r²SCAN run on beta-LiAl finished: near-Fermi-level density of states (DOS, window half-width ≈ 0.2 eV) = 0.151 states/eV per atom, average Fermi velocity = 5.298 10⁵ m/s
DFT-LDA run on Sn3Ge5Se7Te (Pm) finished: atomic volume = 24 Å3/atom
GGA-PBEsol run on zinc cadmium tungsten nitride (ZnCd2WN4) (Pc) finished: atomic volume = 14 Å3/atom
SCAN run on MnBiS2Cl (C2/m), +3% (001) biaxial strain finished: calculated bandgap energy = 1.1 eV